DFT results

* Cs2TlIrBr6 in Fm-3m: PBEsol volume 33.7 Å³/atom
* yttrium hydride oxide (YHO) in P4̄3m, #215: r2SCAN volume 12.9 Å³/atom
* Ca3Rh4Ge4 in I-43m: LDA volume 18.8 Å³/atom
* NH₄AgCl₄ in P4̄, #81: vdW-DF-cx volume 18.7 Å³/atom
* Th2(CN2)N2 in P-3m1: r2SCAN volume 16.4 Å³/atom
* SrCaN in C2/m: optB86b-vdW volume 26.0 Å³/atom
* Hf5Ti3Ge4O24 in C2: PBE0 volume 10.2 Å³/atom
* Li3Cu2Be in Pmm2: r2SCAN volume 13.3 Å³/atom
* Hg3HfCl6 in P-1: HSE06+D3 volume 26.2 Å³/atom
* Sn₃MgTe₄ in Pm3̄m, #221: r2SCAN volume 30.9 Å³/atom
* AlRhMgLi in F4̄3m, #216: r2SCAN volume 14.5 Å³/atom
* SnLiSb₂ in R3̄m, #166: r2SCAN volume 25.2 Å³/atom
* Si₁₇N₂₁ in C2/m, #12: r2SCAN volume 11.2 Å³/atom
* GeP2 in Pnma: r2SCAN volume 22.7 Å³/atom
* PtThSb in P6̄m2, #187: r2SCAN volume 24.5 Å³/atom
* Ga₁₂PdY₄ in Im3̄m, #229: r2SCAN volume 18.6 Å³/atom